First-principles data

crystal & system & functional & result \\
\hline
hexagonal GaN & gold substituting for gallium ($\mathrm{Au_{Ga}}$) & DD-RSH-CAM & nearest-neighbor Au-N distance (charge state +1) 2.13 angstrom; off-center displacement of Au (charge state +1) 0.02 angstrom; nearest-neighbor Au-N distance (charge state 0) 2.11 angstrom; off-center displacement of Au (charge state 0) 0.21 angstrom; nearest-neighbor Au-N distance (charge state -1) 2.14 angstrom; off-center displacement of Au (charge state -1) 0.20 angstrom \\
beta-Si$_{3}$N$_{4}$ & interstitial gold atom ($\mathrm{Au_{i}}$) & r2SCAN & nearest-neighbor Au-N distance (charge state +1) 2.37 angstrom; nearest-neighbor Au-Si distance (charge state -1) 2.62 angstrom \\